Calculated properties

Pt2Sn (space group I4/mmm) by r2SCAN → in-plane ρλ product 10.99 10⁻¹⁶ Ω m², ρλ product along [001] 7.815 10⁻¹⁶ Ω m²
CaCdF4 (space group P4/mmm) by r2SCAN → ρ 4.778 g/cm³, average nearest-neighbor distance 2.343 Å, Ca–neighbour distance averaged over the 8 closest atoms 2.347 Å, Cd–neighbour distance averaged over the 8 closest atoms 2.342 Å
MgYAu2 (space group Fm-3m) by TM → theoretical energy band gap 0.0 eV
AgInBr4 (space group I-4), at p = 3 GPa by HISS+SOC → lowest q = 0 optical phonon frequency ν_opt (minus sign if imaginary) 36.81 cm-1
B1 gallium nitride by PET-OMAD-S (machine-learned potential) → θ_D from elastic constants 715.2 K; vs measured: GaN (wurtzite, P63mc): Debye temperature = 600 K
MgZrIrCo (space group F-43m) by HISS (remark: without LO-TO splitting) → maximum zone-center phonon frequency (no LO-TO splitting) 325 cm-1
IrCuZnSn (space group I-4m2) by r2SCAN → density of states N(E) averaged over approximately E_F ± 0.2 eV 0.372 states/eV per atom, mean magnitude of the group velocity on the Fermi surface 4.934 10⁵ m/s
CoPt8 (space group I4/mmm) by EAM (force field) → isotropic shear modulus μ (Hill approximation) 73.64 GPa, Hill-averaged Young's modulus 203.6 GPa, elastic stiffness constant C11 394.4 GPa, elastic stiffness constant C12 214.0 GPa, elastic stiffness constant C13 253.5 GPa, elastic stiffness constant C33 360.7 GPa